compound & case & method & remark & result \\
\hline
wurtzite aluminium nitride & Be-Be pair (Be_Al–Be_Al), in its lowest form at each charge & r2SCAN meta-GGA & the pair may not be bound; its two charges lie on unlike sites or axes; not checked against measurements & double acceptor level (−1/−2) above Ev 1.37 eV; dε(-1/-2)/dP, referenced to the VBM -8 meV/GPa; shift per unit pressure of the (-1/-2) trap depth measured from the conduction band edge, EC − ET 50 meV/GPa \\
amorphous indium-gallium oxide (2:1 In:Ga) & O atom (bonded to 3 In and 1 Ga; 2.65 Å from the defect) at an O vacancy holding one H (charge +1; as H on metal; the missing O was bonded to 3 In and 1 Ga; nearest metals In at 2.2 Å, In at 2.2 Å, In at 2.2 Å, Ga at 2.3 Å and Ga at 4.0 Å) & r2SCAN meta-GGA & such values missed their lab check; a learned potential made the glass & C_Q(¹⁷O) 2.80 MHz; EFG asymmetry parameter η 0.59 \\
Si vacancy close to the Si(001)/SiO₂ interface in model no. 3 & 7.6 Å into the Si from interface 1, at a site bonded to 4 Si & TASK & one site in one model; shallow levels aren't counted & energetically favored charge state with EF at the VBM of silicon 0.00 e; thermodynamically stable charge state for EF at the Si CBM -2 e \\
amorphous Ta2O5 with 4.7 OH per nm² & N atom (bonded to 2 H and C, and to Ta of the surface) of intact adsorbed aniline, coverage 0.79 per nm² & r2SCAN on r2SCAN+rVV10 geometries & one small patch, and a learned potential made the glass; the surface is metastable, as it has a lower form & ground-state q_Bader(N) -1.26 e; net Bader charge of the core-ionized nitrogen atom, core-hole charge included -1.28 e; Bader electron gain ΔN of the adsorbate in response to core ionization (overestimates the transferred charge) 0.16 \\
dimerized Ge(100)-(2×1) slab with one Ge–SH and one Ge–H bond per dimer (all Ge–SH on the same side of the row) & band of the Hf-Cl stretch of Cl bonded to Hf (the lower in wavenumber of 2 such; one mode per cell) at the reacting site after the step S-H* + HfCl4 → S-HfCl3* + HCl, 1.3 nm² cell & GGA-PBEsol & the product may have lower forms & average length of the stretching bonds 2.384 Å \\
perovskite-type BaTiO₃/BaSnO₃ superlattice with (110) interfaces & 1 and 1 cation planes in turn, stress-free & DFT-LDA & not checked against measurements & total energy relative to the perovskite end members (0.5 BaTiO₃ + 0.5 BaSnO₃) -19.9 meV per formula unit \\
an O vacancy with added 2 H near the interface of orthorhombic Hf0.5Zr0.5O2(100) on amorphous Al2O3 & 0.0 Å into the amorphous Al2O3 from interface 1 & TASK & one site in one model; a metastable level in HSE06; the passivant doesn't stay bonded at the defect; a nearby site is lower; a lower state of another sort isn't counted; its depth differs with its charge; the same calculation in HSE06 missed its lab check & ε(+4/+3) − E_VBM (orthorhombic Hf₀.₅Zr₀.₅O₂) 3.76 eV \\
MoSe₂ (2H polytype, P63/mmc) containing 3.2×10²⁰ Sb atoms per cm³ on 1% of its Se lattice sites & bulk layered crystal, periodic array of neutral dopants, at the undoped r2SCAN+rVV10 lattice, no spin-orbit coupling & TASK on r2SCAN+rVV10 geometries & not checked against measurements & depth of the Fermi level below the VBM 0.169 eV; conduction band edge energy measured from the Fermi level 1.359 eV \\
reaction SiHCl3* → SiHCl2* + Cl* on Ni-terminated δ-Ni2Si(100) (axes b < a < c) precovered with 5.7 Cl per nm² & 1.05 nm² cell & harmonic transition-state theory on optB88-vdW//rev-vdW-DF2 & the same calculation in rev-vdW-DF2 missed its lab check on clean surfaces' barriers; the barrier may be too high, as the path starts above the reactants' lowest state & log₁₀ of the forward rate constant kf (s⁻¹) at 200 °C 3.0; log₁₀ of the forward rate constant kf (s⁻¹) at 300 °C 4.6; log₁₀ of the forward rate constant kf (s⁻¹) at 400 °C 5.7; decadic logarithm of the reactive sticking coefficient at 300 °C in the absence of blocking by the layer -4.1 \\
ligand redistribution MoH(O)₂Cl(g) + AlH₃(g) → MoH₂(O)₂(g) + AlH₂Cl(g) & - & r2SCAN-D4//ωB97X-D3(BJ) & not checked against measurements & molar reaction enthalpy ΔrH at T = 298 K -7.8 kJ mol⁻¹ \\
the reaction SiHCl3* → SiHCl2* + Cl* on Si-terminated tetragonal WSi2(112) precovered with 6.4 Br per nm² & 1.24 nm² cell & optB88-vdW//rev-vdW-DF2 & not checked against measurements; the surface itself rearranges; the layer rearranges into a higher form than its reference, and a lower one may exist; the layer has a lower arrangement that the search missed & ΔrE for separately adsorbed species 0.31 eV \\
product complex of the gas-phase protolysis Ir(hfac)(CO)2 + HCl → IrCl(CO)2 + Hhfac & singlet; Hhfac: hexafluoroacetylacetone (enol), hfac: hexafluoroacetylacetonate & ωB97M-V//ωB97X-D3(BJ) & not checked against measurements & ΔH(298 K) relative to separated reactants -4.6 kJ mol⁻¹ \\
amorphous SiO₂ with a free OH density of 1.4 nm⁻² & etch step (*O)3Si(OH) + HCl(g) → (*O)2SiCl(OH) + *OH (HCl breaking the Si-O back bond), at the Si that starts bonded to O at 1.62, O at 1.63, O at 1.65 and O at 1.66 Å, whose 1.66 Å bond breaks, 1.45 nm² cell & rev-vdW-DF2//r2SCAN+rVV10 & not checked against measurements; one patch of a glass that a learned potential made; one site of one small amorphous model; the surface is metastable, as it has a lower form & adsorption energy ΔE_ads of the unreacted species (more negative = more strongly bound) -0.37 eV; ΔE_rxn from isolated reactants to product -1.17 eV \\
(0001)-oriented α-Al₂O₃ with a hydroxylated surface, 15.3 bridge-bonded OH per nm² & reaction O-WCl4* + H2O → O-WCl3(OH)* + HCl (co-reactant's ligand exchange; following O-H* + WCl5 → O-WCl4* + HCl; the grafted W is bonded to one O of the surface), 1.37 nm² cell & r2SCAN+rVV10 & - & qB(reacting W, TS) 2.43 e; qB(reacting Cl, TS) -0.73 e; qB(reacting O, TS) -1.20 e; qB(reacting H, TS) 0.62 e \\
clean Ir(111) single-crystal surface & ordered monolayer of the sulfonic acid C4H10O3S (R-SO3H → RSO3* + ½ H2, R = butyl) & r2SCAN+rVV10 on rev-vdW-DF2 geometries & this kind of calculation missed its lab check & coverage Γ of lowest E per molecule (tested at 3.93, 4.49 and 5.24) 4.49 molecules/nm² \\
amorphous gallium-zinc oxide (1:1 Ga:Zn) & O atom (bonded to 1 Ga and 2 Zn; to 1 Ga and 3 Zn without the defect; 3.38 Å from the defect) at an O vacancy holding two H (charge +2; as one H on metal and a hydroxyl; the missing O was bonded to 2 Ga and 1 Zn; nearest metals Ga at 1.7 Å, Ga at 1.9 Å, Zn at 2.3 Å, Zn at 2.7 Å and Ga at 3.4 Å) & LAK on r2SCAN geometries & such values missed their lab check; a learned potential made the glass & C_Q(¹⁷O) 4.33 MHz \\